Simulation summary

1. Mg<sub>3</sub>S<sub>2</sub>Se (space group Immm), (010)-oriented surface, 13.2 Å film: HSE conduction band minimum below the vacuum level 2.6 eV
2. AgInHfS3 (space group Cmcm), (110) surface, 3.5 Å film: MS0 conduction band minimum below the vacuum level 4.4 eV